Tl3TaS4 in I-43m, Hg_Tl defect, 1 in 12; DFT-HSE06 (remark: doubtful: it includes the strain energy of another functional's geometry); energy of substitution 1.67 eV
Cs4KLiFe2F12 in R-3m, Ti_Fe defect, 1 in 4; DFT-r2SCAN; energy of substitution -4.23 eV
PdAu4Ag4 in I4/mmm, Pt_Ag defect, 1 in 12; DFT-HSE06; energy of substitution 0.17 eV
Mg2Sc6O in Fm-3m, Ni_Mg defect, 1 in 8; DFT-r2SCAN; energy of substitution 0.06 eV
ruthenia in Pa-3, Si_Ru defect, 1 in 8; DFT-PBEsol; energy of substitution -2.83 eV
Mo3VS6Se2 in Imm2, Te_Se defect, 1 in 4; DFT (LDA) (remark: doubtful: it includes the strain energy of another functional's geometry); energy of substitution 0.83 eV
orthorhombic lead(II) zirconate, Ti_Zr defect, 1 in 8; DFT-PBEsol; energy of substitution 1.01 eV
Sc3Ni2Ga in P4/mmm, Co substituting for Ni, 1 in 8; MACE-MPA-0 (machine-learned potential); energy of substitution 0.26 eV
B3As2Sb in I-4m2, Si_As defect, 1 in 10; DFT-PBEsol; energy of substitution 0.42 eV
Pb7SnS8 in P4/mmm, P_S defect (site 3 of 4), 1 in 16; SG4 (remark: doubtful); energy of substitution 1.54 eV
Bi8Te3 in C2/m, Sn_Bi defect (site 4 of 4), 1 in 24; OFR2 (remark: doubtful: it includes the strain energy of another functional's geometry); energy of substitution 0.42 eV
In4Ga4Se7Te in Pm, Zn substituting for In (site 1 of 4), 1 in 8; DFT (LDA) (remark: doubtful: it includes the strain energy of another functional's geometry); energy of substitution 0.69 eV
In4Ga3Sb7 in I-4m2, Zn_Ga defect (site 2 of 2), 1 in 6; r2SCAN+D3(BJ) (remark: doubtful: it includes the strain energy of another functional's geometry); energy of substitution 0.50 eV
ZnSnBi2 in I-42d, In_Sn defect, 1 in 8; PET-OMat-S (machine-learned potential); energy of substitution 0.03 eV
Ba2Sc2O5 in Cm, F_O defect (4-fold site), 1 in 20; DFT-PBEsol (remark: doubtful: the cell, or its vacuum, may be too small for this result); energy of substitution 0.63 eV
fluorite-type cobalt disilicide in Fm-3m, Sn_Co defect, 1 in 8; DFT-HSE06; energy of substitution 3.70 eV
Ga4Al3P7 in R3, Ge substituting for P (site 3 of 3), 1 in 21; rev-vdW-DF2 (remark: doubtful: it includes the strain energy of another functional's geometry); energy of substitution 1.68 eV
Mg2ZnWO6 in R3, Ca substituting for Mg (site 2 of 2), 1 in 8; DFT-PBEsol; energy of substitution -0.52 eV
YTa2N4 in Cmcm, O substituting for N (next to 3 Ta and 2 Y), 1 in 24; DFT-PBEsol; energy of substitution -2.30 eV
MoN in P3m1, Cd substituting for Mo, 1 in 18; SevenNet-l3i5 (machine-learned potential); energy of substitution 1.86 eV
CdSb2 in I4122, Te_Sb defect, 1 in 16; DFT-HSE06 (remark: doubtful: it includes the strain energy of another functional's geometry); energy of substitution 0.21 eV
Pt2Ga2Al in P-3m1, Si_Ga defect, 1 in 18; PET-OMat-S (machine-learned potential); energy of substitution 0.34 eV
TiCu7Al5 in C2, Si_Al defect (next to 6 Cu), 1 in 10; DFT-r2SCAN; energy of substitution 0.22 eV
Ti2Mo2CN3 in P3m1, Nb_Ti defect (next to 3 C and 3 N), 1 in 8; PET-OMat-S (machine-learned potential); energy of substitution 1.16 eV